- TiO2 in the rutile structure with Pb on 1 of the Ti sites and F on 2 of the O sites in 8 formula units, lowest arrangement found, stress-free, space group Imm2, the ideal rutile cell's axes a ≤ b: r2SCAN+rVV10 (remark: this method missed its lab check; undoped rutile TiO2 comes out much too soft) soft-mode frequency ωs in the a direction 211 1/cm, soft-mode wavenumber along b 211 1/cm, frequency of the c-polarised soft phonon 206 1/cm, soft-mode dielectric strength normalised to the sum over all polar phonons (E ∥ a) 0.38, b-axis soft-mode contribution normalized to the b-axis ionic dielectric constant 0.38, relative weight of the soft mode in the phonon part of the permittivity (E ∥ c) 0.15
- perovskite BaTiO3 with 2 Al for Ti and 1 O vacancy in 8 formula units, lowest arrangement found, stress-free, space group P4mm, pseudocubic axes a ≤ b ≤ c: PBEsol (remark: the same calculation in r2SCAN+rVV10 missed its lab check; the cell is polar, so this may be a frozen ferroelectric's response) soft-mode frequency ωs in the a direction 109 1/cm, soft-mode wavenumber along b 109 1/cm, frequency of the c-polarised soft phonon 165 1/cm, soft-mode dielectric strength normalised to the sum over all polar phonons (E ∥ a) 0.80, b-axis soft-mode contribution normalized to the b-axis ionic dielectric constant 0.80, relative weight of the soft mode in the phonon part of the permittivity (E ∥ c) 0.38
- (Al + Ta)-doped rutile TiO2 (8-f.u. cell, Ti sites substituted with 1 Al and 1 Ta), lowest arrangement found, (101) film clamped to the lattice of SnO2, space group P1, the ideal rutile cell's axes: LDA (remark: the same calculation in r2SCAN+rVV10 missed its lab check; for one orientation of the dopants; r2SCAN+rVV10 missed a lab check of how strain shifts anatase's soft mode; undoped rutile TiO2 comes out much too soft) soft-mode frequency ωs in the a direction 44 1/cm, soft-mode wavenumber along b 44 1/cm, frequency of the c-polarised soft phonon 117 1/cm, soft-mode dielectric strength normalised to the sum over all polar phonons (E ∥ a) 0.50, b-axis soft-mode contribution normalized to the b-axis ionic dielectric constant 0.18, relative weight of the soft mode in the phonon part of the permittivity (E ∥ c) 0.19
- rutile-structured TiO2 with Ti-site Hf substitution (1 in 8 f.u.), (001) film at 0% biaxial strain, space group C2/m, the ideal rutile cell's axes a ≤ b: PBEsol (remark: the same calculation in r2SCAN+rVV10 missed its lab check; r2SCAN+rVV10 missed a lab check of how strain shifts anatase's soft mode; undoped rutile TiO2 comes out much too soft) soft-mode frequency ωs in the a direction 43 1/cm, soft-mode wavenumber along b 43 1/cm, frequency of the c-polarised soft phonon 68 1/cm, soft-mode dielectric strength normalised to the sum over all polar phonons (E ∥ a) 0.20, b-axis soft-mode contribution normalized to the b-axis ionic dielectric constant 0.20, relative weight of the soft mode in the phonon part of the permittivity (E ∥ c) 0.63